Calculations on an F atom (in F5Mo; bonded to Mo; one of 3 alike) of the adsorbed product of the step MoF6 → MoF5* + F* on clean Ir(111) (at a coverage of 0.98/nm²) with r2SCAN+rVV10 (remark: the product may have lower forms) yield a F–Mo bond length of 1.84 Å and a height along the surface normal, measured from the adsorbate-free slab's topmost heavy atom of 3.2 Å.
Calculations on an F atom (bonded to Mo, and to Ru of the surface) of intact adsorbed MoF6 on RuAl(110) (clean surface) (at a coverage of 1.00/nm²) with r2SCAN+rVV10 (remark: partly dissociated, with a bond stretched by over 18%; at best metastable, as a reacted form is lower) yield a F–Mo bond length of 1.93 Å, a F–Ru(surf) bond length of 2.25 Å and a height along the surface normal, measured from the adsorbate-free slab's topmost heavy atom of 2.2 Å.
With r2SCAN+rVV10, we obtain for an F atom (in F5Mo; bonded to Mo; accepting an H bond from O; one of 4 alike) of the adsorbed product of the step O-H* + MoF6 → O-MoF5* + HF on hydroxylated alpha-phase Al2O3 (0001) with 15.3 × 10¹⁴ bridging OH groups per cm² (at a coverage of 0.73/nm²) (remark: the product may have lower forms) a F–Mo bond length of 1.88 Å, a r(H···A) as hydrogen-bond acceptor from O–H of 1.93 Å and a height along the surface normal, measured from the adsorbate-free slab's topmost heavy atom of 2.5 Å.